{"compound": "Np(P2S6)2", "space_group": "I4_1/a", "method": "DFT (r2SCAN)", "density of states effective mass for electrons [mₑ]": 18, "Nc at 300 K [cm^-3]": 2e+21, "energy of the next same-spin conduction band above the lowest conduction band [eV]": 0.00, "spin splitting between the conduction band edges [eV]": 0.97, "effective mass (holes) [mₑ]": 3.1, "DOS effective mass m*_DOS (holes) [mₑ]": 5.3}
{"compound": "Nb14WIr", "space_group": "Cmmm", "method": "DFT (r2SCAN)", "unscreened plasma energy of the conduction electrons [eV]": 6.09, "lowest unscreened intraband plasma energy over electric-field directions [eV]": 5.14, "lowest plasmon energy ħω_pl [eV]": 11.25, "plasmonic figure of merit −ε′/ε″ at 633 nm": 0.25, "αs (opaque sample) [%]": 31, "daylight transmittance of a 10 nm film [%]": 17}
{"compound": "RaMg2As2", "space_group": "P-3m1", "method": "r2SCAN+rVV10", "ΔHf [eV atom⁻¹]": -1.08}
{"compound": "ZrFe2GeC", "space_group": "Cmcm", "method": "DFT (r2SCAN)", "highest spin moment in any atom-centred sphere [Bohr magnetons]": 1.94, "energy difference E_non-AM − EAM between the most stable non-altermagnetic and altermagnetic orders [meV per magnetic atom]": -95}
{"compound": "Cs3CuCl5", "space_group": "Ibam", "method": "r2SCAN+rVV10", "elastic stiffness constant C11 [GPa]": 20.1, "elastic stiffness constant C12 [GPa]": 8.8, "elastic stiffness constant C13 [GPa]": 12.8, "elastic stiffness constant C22 [GPa]": 26.3, "elastic stiffness constant C23 [GPa]": 11.5, "elastic stiffness constant C33 [GPa]": 25.1}
{"compound": "MgFe3Cr2V(PO4)6", "space_group": "P1", "method": "hybrid DFT (HSE06)", "calculated E_gap [eV]": 1.69}
{"compound": "C12H15ClN4O7", "space_group": "P-1", "method": "r2SCAN+rVV10", "first-neighbor distance r(C–Cl) [angstrom]": 1.72}
{"compound": "Sr2Rh5Zn12", "space_group": "R-3m", "method": "DFT (r2SCAN)", "cell volume per atom [Å^3/atom]": 16.5}